DFT results

DFT-r2SCAN run on PtBaTl2O4 (I-4m2, No. 119) (remark: without LO-TO splitting) finished: highest-frequency Γ mode without LO–TO splitting = 634 1/cm
DFT-PBEsol run on Sr2CuInO3Te (P4/nmm) (remark: without LO-TO splitting) finished: highest-frequency Γ mode without LO–TO splitting = 605 1/cm
DFT-r2SCAN run on PbSnAu2Ag2O4 (C2, No. 5), -1% (001) biaxial strain (remark: without LO-TO splitting) finished: highest-frequency Γ mode without LO–TO splitting = 554 1/cm
DFT-r2SCAN run on GaAg2Y2 (Cmmm, No. 65), keeping the Y2Cu2Ga lattice (remark: without LO-TO splitting) finished: highest-frequency Γ mode without LO–TO splitting = 231 1/cm
DFT-r2SCAN run on Pb5Si3 (P-43m) (remark: without LO-TO splitting) finished: highest-frequency Γ mode without LO–TO splitting = 288 1/cm
DFT-PBEsol run on RhZnF6 (R-3, No. 148), +2.4% (0001) biaxial strain (remark: without LO-TO splitting) finished: highest-frequency Γ mode without LO–TO splitting = 599 1/cm
CHGNet 0.3.0 (machine-learned potential) run on Al4AuPt5Ca2 (Cmmm, No. 65) (remark: without LO-TO splitting) finished: highest-frequency Γ mode without LO–TO splitting = 331 1/cm
DFT-PBEsol run on Hf2S (P63/mmc), +1.5% biaxial strain in the (0001) plane, other dimensions held (remark: without LO-TO splitting) finished: highest-frequency Γ mode without LO–TO splitting = 312 1/cm